r2SCAN with semicore states gives an O atom (bonded to 1 In, 1 Ga and 1 Zn at 1.82 to 2.09 Å) in amorphous InGaZnO4 of low density (5.24 g/cm³) (defect-free, quenched sample 7) (remark: such values missed their lab check; a learned potential made the glass) a quadrupole coupling C_Q of ¹⁷O of 4.09 MHz.